Computed values

Task: estimate the DFT (LDA) result for a 2D sheet of C (bilayer, parallel stacking, C over C) (remark: doubtful).
Answer: workfunction 4.48 eV

Task: estimate the PBE+D3(BJ) result for ordered W0.5Mo0.5Se2 in P-6m2.
Answer: theoretical density 8.329 g cm⁻³, ⟨d_NN⟩ 2.530 Å, a 3.278 Å, cell parameter along the c axis 12.76 Å and average distance between Se and its 3 nearest neighbours 2.530 Å

Task: estimate the DFT-PBE result for HfZr2CN2 in I4/mmm.
Answer: theoretical density 9.034 g cm⁻³, ⟨d_NN⟩ 2.293 Å, a 3.258 Å, cell parameter along the c axis 13.89 Å and average distance between Zr and its 6 nearest neighbours 2.308 Å

Q: What does DFT (LDA) give for MoNbSe2S2 in Cm (m/n superlattice, m = 1, n = 1) (remark: doubtful)?
A: The electronic density of states near the Fermi level (within about 0.4 eV) is 0.453 states/eV per atom.

Task: estimate the optB86b-vdW result for a 2D sheet of InSe.
Answer: CBM depth below vacuum 4.59 eV

Q: What does PBE+D4 give for a 2D sheet of ordered In0.5Ga0.5Te (2L, θ = 180°, Te atop Te) (remark: doubtful)?
A: The CBM depth below vacuum is 3.96 eV.

Q: What does DFT-PBE give for Ag2K4AsP in Amm2 (m/n superlattice, m = 1, n = 1)?
A: The E_f is -0.39 eV atom⁻¹.

Task: estimate the DFT-PBE result for AlGaIn2As2P2 in Pmm2 (m/n superlattice, m = 2, n = 2).
Answer: theoretical density 4.482 g cm⁻³, ⟨d_NN⟩ 2.486 Å, a 4.124 Å, unit-cell parameter b 8.251 Å, cell parameter along the c axis 11.72 Å and average distance between As and its 4 nearest neighbours 2.564 Å